Experimentally, Pb (fcc, Fm-3m) has a mean surface energy of 0.56 J/m².
Task: estimate the PW91 result for the (001) surface of Pb [Fm-3m] (12.3 Å film) (remark: doubtful: it includes the strain energy of another functional's geometry).
Answer: γ_surf 0.3 J/m²

Q: What does MACE-MPA-0 (machine-learned potential) give for the (010) surface of Ba₂SrSi₆ [C2/m] (6.0 Å slab)?
A: The γ_surf is 0.6 J/m².

Q: What does LDA give for the (112̄0) surface of Zn₃SSe₂ [P3m1] (4.0 Å slab) (remark: doubtful: it includes the strain energy of another functional's geometry)?
A: The γ_surf is 0.5 J/m².

Q: What does PET-OMAD-S (machine-learned potential) give for the (11-20) surface of 15R-ZnS [R3m] (5.8 Å film)?
A: The γ_surf is 0.5 J/m².